| Crystal | Space group | Theory | Remark | Mixing energy relative to NaLiZnO2 and NaLiNiO2 in the P3m1 structure [meV atom⁻¹] |
|---|---|---|---|---|
| Na3Li3Zn2NiO6 | P31m, trigonal | DFT (LDA) | doubtful: it includes the strain energy of another functional's geometry | 36.86 |